* Hf2AlC MAX phase (P63/mmc), (10-10) surface, 11.2 Å film: vdW-DF3-opt2 work function 4.12 eV
* trigonal CrFLi2O2 (P-3m1, No. 164), Co_Li, 1/8 substitution: LDA+U (remark: not the ground state) net spin moment of the cell 14 μB, largest spin moment on one atom 2.891 μB